According to LAK on r2SCAN geometries, a Ga atom (bonded to 5 O at 1.86 to 2.11 Å) in InGaZnO4 in the amorphous phase (defect-free, quenched sample 6) (remark: such values missed their lab check; a learned potential made the glass) has a C_Q(⁷¹Ga) of 22.0 MHz.